Computed values

InGa<sub>2</sub>AsSb<sub>2</sub> (P3m1), As<sub>Sb</sub>[0] center (next to 4 Ga), 24-atom cell by r2SCAN -> density of states within about 0.4 eV of the Fermi level 0.067 states/eV per atom